formula, space group, theory, theoretical minimum direct band gap [eV]
copper zinc tin sulphide, I-42m, HISS, 1.652
Ga2B2N3As, Cm, r2SCAN, 0.328